First-principles data

compound  space group  case  functional  formation enthalpy [eV per atom]
hexagonal Ir3B  No. 194  -  r2SCAN  -0.08
triclinic LiZn5V5O17(SO4)  No. 1  treated as non-magnetic  r²SCANh  -2.16
tetragonal Sr2TaMoO6  No. 87  -  r²SCAN+U  -3.10
triclinic Ca3Al2Te2O12  No. 1  -  r2SCAN  -2.44